Simulation summary

the gas-phase oxidative addition CuCp + SiH2Cl2 → CuH(SiHCl2)Cp | transition-state theory with Eckart tunneling on r²SCAN-D4//ωB97X-D3(BJ) (remark: the same calculation in ωB97M-V missed its lab check on rates; part of the path wasn't followed, so the barrier may be higher; needs a change of spin, so may be far slower; may be far slower at low pressure; a path in another spin may be far faster) | decadic logarithm of the infinite-pressure rate coefficient in cm³ s⁻¹ molecule⁻¹ for the triplet route at 100 °C -26.5 | decadic logarithm of the infinite-pressure rate coefficient in cm³ s⁻¹ molecule⁻¹ for the triplet route at 200 °C -23.6 | decadic logarithm of the infinite-pressure rate coefficient in cm³ s⁻¹ molecule⁻¹ for the triplet route at 300 °C -21.7 | decadic logarithm of the infinite-pressure rate coefficient in cm³ s⁻¹ molecule⁻¹ for the triplet route at 400 °C -20.4
gas-phase proton-transfer reaction SiH₃F + H₂ → SiH₄ + HF | transition-state theory with Eckart tunneling on PBE0-D3(BJ)//ωB97X-D3(BJ) (remark: the same calculation in ωB97M-V missed its lab check on rates) | log₁₀ of the rate coefficient in cm³ molecule⁻¹ s⁻¹ at 100 °C in the high-pressure limit -42.9 | log₁₀ of the rate coefficient in cm³ molecule⁻¹ s⁻¹ at 200 °C in the high-pressure limit -36.3 | log₁₀ of the rate coefficient in cm³ molecule⁻¹ s⁻¹ at 300 °C in the high-pressure limit -31.9 | log₁₀ of the rate coefficient in cm³ molecule⁻¹ s⁻¹ at 400 °C in the high-pressure limit -28.9
gas-phase protolysis Rh(EtCp)(chd) + CH3OH → Rh(CH3O)(chd) + EtCpH, EtCpH: 1-ethylcyclopentadiene, chd: 1,3-cyclohexadiene | transition-state theory with Eckart tunneling on PW6B95-D3(BJ)//ωB97X-D3(BJ) (remark: the same calculation in ωB97M-V missed its lab check on rates) | log₁₀ of the rate coefficient in cm³ molecule⁻¹ s⁻¹ at 100 °C in the high-pressure limit -34.0 | log₁₀ of the rate coefficient in cm³ molecule⁻¹ s⁻¹ at 200 °C in the high-pressure limit -29.9 | log₁₀ of the rate coefficient in cm³ molecule⁻¹ s⁻¹ at 300 °C in the high-pressure limit -27.2 | log₁₀ of the rate coefficient in cm³ molecule⁻¹ s⁻¹ at 400 °C in the high-pressure limit -25.3
the gas-phase addition MoO2Br2 + HCOOH → MoO(HCOO)(OH)Br2 | transition-state theory with Eckart tunneling on ωB97M-V//ωB97X-D3(BJ) (remark: not checked against measurements; may be far slower at low pressure) | log₁₀ of the rate coefficient in cm³ molecule⁻¹ s⁻¹ at 100 °C in the high-pressure limit -18.0 | log₁₀ of the rate coefficient in cm³ molecule⁻¹ s⁻¹ at 200 °C in the high-pressure limit -17.4 | log₁₀ of the rate coefficient in cm³ molecule⁻¹ s⁻¹ at 300 °C in the high-pressure limit -16.9 | log₁₀ of the rate coefficient in cm³ molecule⁻¹ s⁻¹ at 400 °C in the high-pressure limit -16.6
gas-phase silylation Rh(hfac)(CO)2 + SiH2Cl2 → Rh(SiHCl2)(CO)2 + Hhfac, Hhfac: hexafluoroacetylacetone (enol), hfac: hexafluoroacetylacetonate | transition-state theory with Eckart tunneling on PBE0-D3(BJ)//ωB97X-D3(BJ) (remark: not checked against measurements) | log₁₀ of the rate coefficient in cm³ molecule⁻¹ s⁻¹ at 100 °C in the high-pressure limit -27.1 | log₁₀ of the rate coefficient in cm³ molecule⁻¹ s⁻¹ at 200 °C in the high-pressure limit -24.5 | log₁₀ of the rate coefficient in cm³ molecule⁻¹ s⁻¹ at 300 °C in the high-pressure limit -22.8 | log₁₀ of the rate coefficient in cm³ molecule⁻¹ s⁻¹ at 400 °C in the high-pressure limit -21.6
the gas-phase ligand exchange IrCl3 + SiH3N(CH3)2 → Ir(N(CH3)2)Cl2 + SiH3Cl | transition-state theory with Eckart tunneling on PBE0-D3(BJ)//ωB97X-D3(BJ) (remark: not checked against measurements; needs a change of spin, so may be far slower; overstated, as the saddle lies below the reactants; strong spin-orbit coupling is left out) | decadic logarithm of the infinite-pressure rate coefficient in cm³ s⁻¹ molecule⁻¹ for the triplet route at 100 °C -9.5 | decadic logarithm of the infinite-pressure rate coefficient in cm³ s⁻¹ molecule⁻¹ for the triplet route at 200 °C -9.5 | decadic logarithm of the infinite-pressure rate coefficient in cm³ s⁻¹ molecule⁻¹ for the triplet route at 300 °C -9.8 | decadic logarithm of the infinite-pressure rate coefficient in cm³ s⁻¹ molecule⁻¹ for the triplet route at 400 °C -10.6
protolytic cleavage of a ligand from InF₃ by CH₃C(O)OH yielding In(CH₃C(O)O)F₂ and HF in the gas phase | transition-state theory with Eckart tunneling on CCSD(T)//ωB97X-D3(BJ) (remark: the same calculation in ωB97M-V missed its lab check on rates; in ωB97M-V at 300 °C it's limited by collisions, so only an upper bound; overstated, as the saddle lies below the reactants; its basis overbinds saddles with such heavy atoms, so the barrier is probably too low) | log₁₀ of the rate coefficient in cm³ molecule⁻¹ s⁻¹ at 100 °C in the high-pressure limit -9.5 | log₁₀ of the rate coefficient in cm³ molecule⁻¹ s⁻¹ at 200 °C in the high-pressure limit -9.4 | log₁₀ of the rate coefficient in cm³ molecule⁻¹ s⁻¹ at 300 °C in the high-pressure limit -9.4 | log₁₀ of the rate coefficient in cm³ molecule⁻¹ s⁻¹ at 400 °C in the high-pressure limit -9.4
gas-phase silylation reaction Nb(N(CH₃)₂)5 + Si₂H₆ → Nb(N(CH₃)₂)4(SiH₃) + SiH₃N(CH₃)₂ | transition-state theory with Eckart tunneling on PW6B95-D3(BJ)//ωB97X-D3(BJ) (remark: not checked against measurements) | log₁₀ of the rate coefficient in cm³ molecule⁻¹ s⁻¹ at 100 °C in the high-pressure limit -29.4 | log₁₀ of the rate coefficient in cm³ molecule⁻¹ s⁻¹ at 200 °C in the high-pressure limit -26.8 | log₁₀ of the rate coefficient in cm³ molecule⁻¹ s⁻¹ at 300 °C in the high-pressure limit -25.0 | log₁₀ of the rate coefficient in cm³ molecule⁻¹ s⁻¹ at 400 °C in the high-pressure limit -23.8
gas-phase protolysis Ir(CH2CHCHCH2)Cp + HCOOH → Ir(CH2CHCHCH2)(HCOO) + CpH | transition-state theory with Eckart tunneling on PW6B95-D3(BJ)//ωB97X-D3(BJ) (remark: the same calculation in ωB97M-V missed its lab check on rates) | log₁₀ of the rate coefficient in cm³ molecule⁻¹ s⁻¹ at 100 °C in the high-pressure limit -34.5 | log₁₀ of the rate coefficient in cm³ molecule⁻¹ s⁻¹ at 200 °C in the high-pressure limit -30.4 | log₁₀ of the rate coefficient in cm³ molecule⁻¹ s⁻¹ at 300 °C in the high-pressure limit -27.6 | log₁₀ of the rate coefficient in cm³ molecule⁻¹ s⁻¹ at 400 °C in the high-pressure limit -25.6
gas-phase proton-transfer reaction B(CH₃)(OCH₃)₂ + CH₃OH → B(OCH₃)₃ + CH₄ | transition-state theory with Eckart tunneling on CCSD(T)//ωB97X-D3(BJ) (remark: the same calculation in ωB97M-V missed its lab check on rates) | log₁₀ of the rate coefficient in cm³ molecule⁻¹ s⁻¹ at 100 °C in the high-pressure limit -34.4 | log₁₀ of the rate coefficient in cm³ molecule⁻¹ s⁻¹ at 200 °C in the high-pressure limit -30.4 | log₁₀ of the rate coefficient in cm³ molecule⁻¹ s⁻¹ at 300 °C in the high-pressure limit -27.7 | log₁₀ of the rate coefficient in cm³ molecule⁻¹ s⁻¹ at 400 °C in the high-pressure limit -25.7
B(CH₃)₃ + NH₂ → B(CH₂)(CH₃)₂ + NH₃ (abstraction, gas phase) | transition-state theory with Eckart tunneling on r²SCAN-D4//ωB97X-D3(BJ) | log₁₀ of the rate coefficient in cm³ molecule⁻¹ s⁻¹ at 100 °C in the high-pressure limit -13.2 | log₁₀ of the rate coefficient in cm³ molecule⁻¹ s⁻¹ at 200 °C in the high-pressure limit -13.1 | log₁₀ of the rate coefficient in cm³ molecule⁻¹ s⁻¹ at 300 °C in the high-pressure limit -13.0 | log₁₀ of the rate coefficient in cm³ molecule⁻¹ s⁻¹ at 400 °C in the high-pressure limit -12.8
gas-phase oxidative addition of SiH₂Cl₂ to (acetylacetonato)(1,5-cyclooctadiene)iridium, giving Ir(SiH₂Cl)(acac)(cod)Cl, acac: acetylacetonate, cod: 1,5-cyclooctadiene | transition-state theory with Eckart tunneling on PW6B95-D3(BJ)//ωB97X-D3(BJ) (remark: the same calculation in ωB97M-V missed its lab check on rates; may be far slower at low pressure) | log₁₀ of the rate coefficient in cm³ molecule⁻¹ s⁻¹ at 100 °C in the high-pressure limit -21.1 | log₁₀ of the rate coefficient in cm³ molecule⁻¹ s⁻¹ at 200 °C in the high-pressure limit -20.0 | log₁₀ of the rate coefficient in cm³ molecule⁻¹ s⁻¹ at 300 °C in the high-pressure limit -19.3 | log₁₀ of the rate coefficient in cm³ molecule⁻¹ s⁻¹ at 400 °C in the high-pressure limit -18.8